We ran r2SCAN+rVV10 on the reaction PhCOOH → C7H5O2* + H* (by C-H scission; PhCOOH = benzoic acid) on Cu(111) (clean surface) (in-plane cell area 0.88 nm²) and found that its atoms-in-molecules (AIM) charge of the reacting Cu atom at the transition state is 0.18 e, its atoms-in-molecules (AIM) charge of the reacting C atom at the transition state is -0.18 e and its atoms-in-molecules (AIM) charge of the reacting H atom at the transition state is -0.09 e.